First-principles data

compound, case, method, remark, result
Ga on As's site near the interface of pseudomorphic Al0.25Ga0.75As on GaAs(001), "distance into Al₀.₂₅Ga₀.₇₅As from interface 1: 4.9 Å, first coordination shell of 1 Al and 3 Ga", r2SCAN, one site in one model; one charge is only metastable; the same calculation in HSE06 missed its lab check, +1/0 CTL relative to the GaAs VBM -0.11 eV
a Ga dangling bond (backed by two As and one O) with Mg in place of the Ga near the interface of Al2O3 on Ga-terminated GaAs(001), "0.7 Å into the GaAs from interface 1, the upper cation-terminated (001) face of GaAs against Al2O3", HISS, one site in one model; a metastable level in HSE06; the defect moves or rebonds away from this site; the same calculation in HSE06 missed its lab check, +2/+1 CTL relative to the GaAs VBM 0.43 eV